r2SCAN+rVV10 predicts that Hf₂VS₅Te (No. 156) has a magnetic moment per atom of 0.13 Bohr magnetons per atom.
r2SCAN+D3(BJ) predicts that C₂₀H₂₀F₆O₄PS₁₂ (No. 2) has a lowest zone-centre optic mode frequency (negative when imaginary) of 36.28 cm^-1.